{"formula": "ordered ZnTe0.8S0.2", "sg": "Imm2", "case": "(010) facet, Zn termination above Te, Te, Zn and ZnS", "xc": "r2SCAN+rVV10", "outer atoms move out from slab middle (Zn) [Å]": -0.53}
{"formula": "C15 LaMg2", "case": "(111) facet, half a plane of Mg termination above La", "xc": "r²SCAN", "outer atoms move out from slab middle (Mg) [Å]": -0.22}
{"formula": "Cs2U2O7", "sg": "C2/m", "case": "(001) surface, ending in Cs over O", "xc": "r²SCAN", "outer atoms move out from slab middle (Cs) [Å]": -0.29}
{"formula": "ζ-CoZn13", "case": "(110) facet, Zn termination above 2 Zn", "xc": "r²SCAN", "outer atoms move out from slab middle (Zn) [Å]": 0.06}
{"formula": "FeGeMn", "sg": "P-3m1", "case": "(10-10) facet, half a plane of Mn termination above FeGe", "xc": "r²SCAN", "outer atoms move out from slab middle (Mn) [Å]": -0.20}
{"formula": "La3BeVS7", "sg": "P63", "case": "(11-20) surface, ending in La over LaS2", "xc": "r²SCAN", "outer atoms move out from slab middle (La) [Å]": -0.44}
{"formula": "InAsO4·H2O", "sg": "P-1", "case": "(1-10) facet, H (out of H2O) termination above OH (out of H2O) and O", "xc": "r²SCAN", "outer atoms move out from slab middle (H) [Å]": -0.01}
{"formula": "Sr3Cu2Sc2O5S2", "sg": "I4/mmm", "case": "(103) surface, ending in half a plane of Sr over S", "xc": "r²SCAN", "outer atoms move out from slab middle (Sr) [Å]": -0.49}
{"formula": "CuLaZn2", "sg": "Cmcm", "case": "(001) facet, Zn termination above LaCu", "xc": "r²SCAN", "outer atoms move out from slab middle (Zn) [Å]": -0.27}
{"formula": "rock-salt AsY", "sg": "Fm-3m", "case": "(110) facet, half a plane of AsY termination above AsY", "xc": "r²SCAN", "outer atoms move out from slab middle (Y) [Å]": -0.26, "outer atoms move out from slab middle (As) [Å]": -0.02}
{"formula": "GeHfTe", "sg": "P4/nmm", "case": "(001) facet, Te termination above Hf", "xc": "r²SCAN", "outer atoms move out from slab middle (Te) [Å]": -0.02}
{"formula": "Be2N3P", "sg": "Cmc2_1", "case": "(110) facet, BePN2 termination above BeN", "xc": "r²SCAN", "outer atoms move out from slab middle (P) [Å]": -0.22, "outer atoms move out from slab middle (N) [Å]": -0.02, "outer atoms move out from slab middle (Be) [Å]": -0.17}